Simulation summary

Within derived from HSE06, and from the study of doping limits (r2SCAN+rVV10, against HSE06's band edges), Na2Cu2MgSi2Se6 (C2, #5) is found to have an energy difference between the n-type and p-type doping limits of 0.57 eV. LiCdInI4 (Pnma, #62) was studied in derived from HSE06, and from the study of doping limits (r2SCAN+rVV10, against HSE06's band edges), where its energy difference between the n-type and p-type doping limits equals 0.69 eV. Within derived from HSE06, and from the study of doping limits (r2SCAN, against HSE06's band edges), Zn2Ga2S5 (P1, #1) is found to have an energy difference between the n-type and p-type doping limits of 0.48 eV. Within derived from HSE06, and from the study of doping limits (r2SCAN, against HSE06's band edges), ZnSc2GeS6 (P21/c, #14) is found to have an energy difference between the n-type and p-type doping limits of 1.55 eV. Within derived from HSE06, and from the study of doping limits (r2SCAN, against HSE06's band edges), Li2Ag2Zn2GeSiO8 (P-4, #81) is found to have an energy difference between the n-type and p-type doping limits of 0.97 eV. LiMgZnGaTe4 (I-4, #82) was studied in derived from HSE06+D3, and from the study of doping limits (r2SCAN, against HSE06's band edges), where its energy difference between the n-type and p-type doping limits equals 0.96 eV. Zn3Si2P2Se4 (I-42d, #122) was studied in derived from HSE06, and from the study of doping limits (r2SCAN, against HSE06's band edges), where its energy difference between the n-type and p-type doping limits equals 1.39 eV. Within derived from HSE06, and from the study of doping limits (r2SCAN+rVV10, against HSE06's band edges), β′-As2Te3 (P21/m) is found to have an energy difference between the n-type and p-type doping limits of 0.42 eV. Na8Mg9Al6SiP16 (P1, #1) was studied in derived from HSE06, and from the study of doping limits (r2SCAN, against HSE06's band edges), where its energy difference between the n-type and p-type doping limits equals 0.68 eV. CuAl5TeS7 (P-3m1, #164) was studied in derived from HSE06, and from the study of doping limits (r2SCAN+rVV10, against HSE06's band edges), where its energy difference between the n-type and p-type doping limits equals 1.09 eV. Within derived from HSE06, and from the study of doping limits (r2SCAN, against HSE06's band edges), AgZn3AlTeS4 (P1, #1) is found to have an energy difference between the n-type and p-type doping limits of 0.81 eV. Within derived from HSE06, and from the study of doping limits (r2SCAN, against HSE06's band edges), LiZn6Al17Te32 (P1) is found to have an energy difference between the n-type and p-type doping limits of 0.41 eV. Cu2MgAl3PS5 (P-4m2, #115) was studied in derived from HSE06, and from the study of doping limits (r2SCAN, against HSE06's band edges), where its energy difference between the n-type and p-type doping limits equals 0.56 eV. Within derived from HSE06, and from the study of doping limits (r2SCAN, against HSE06's band edges), MgSi2B12 (Cmc21, #36) is found to have an energy difference between the n-type and p-type doping limits of 0.72 eV. Within derived from HSE06, and from the study of doping limits (r2SCAN+rVV10, against HSE06's band edges), Mg6Sb2Te3 (Imm2, #44) is found to have an energy difference between the n-type and p-type doping limits of 0.54 eV. Within derived from HSE06, and from the study of doping limits (r2SCAN, against HSE06's band edges), Zn4PS2I (I-4, #82) is found to have an energy difference between the n-type and p-type doping limits of 0.55 eV.